We ran PBEsol+SOC on Al4Ni2PtCo (P4mm, #99) and found that its magnetic moment per atom is 0.05 Bohr magnetons per atom.
When the (100) surface of Fe3Pt4Ni2 (C2/m) (15.7 Å film) is calculated with HSE06, the magnetic moment per atom is 1.49 Bohr magnetons per atom.
When a 2D sheet of MnCa2I6 (R-3, #148) (2 layers) is calculated with rVV10, the magnetic moment per atom is 0.56 Bohr magnetons per atom.
We ran PBEsol on the (110) surface of Zr3Fe (P4/mmm) (6.8 Å film) (remark: doubtful) and found that its magnetic moment per atom is 0.09 Bohr magnetons per atom.
When NpCl3(0001) surface (P63/m, #176) (4.2 Å film) is calculated with LDA+U+SOC, the magnetic moment per atom is 0.90 Bohr magnetons per atom.
We ran PBEsol on Fe2Co3Pt4 (C2/m) and found that its magnetic moment per atom is 1.37 Bohr magnetons per atom.
We ran PBEsol on Ni6Co3Cu5 (Cm, #8) and found that its magnetic moment per atom is 0.54 Bohr magnetons per atom.
We ran BLYP on Au2MnMg(110) surface (P4/mmm, #123) (11.3 Å film) and found that its magnetic moment per atom is 1.02 Bohr magnetons per atom.
When the (100) surface of FeNbGe2 (P4/nmm) (3.6 Å film) is calculated with HSE06, the magnetic moment per atom is 0.45 Bohr magnetons per atom.
We ran r2SCAN+rVV10 on Al4CoRh2Ir(10-10) surface (R-3m, #166) (4.8 Å film) and found that its magnetic moment per atom is 0.18 Bohr magnetons per atom.
We ran PBEsol on Al4U (Imma, #74) (remark: not the ground state) and found that its magnetic moment per atom is 0.43 Bohr magnetons per atom.
When NdAsO4 (I41/a, #88) is calculated with PBEsol, the magnetic moment per atom is 0.50 Bohr magnetons per atom.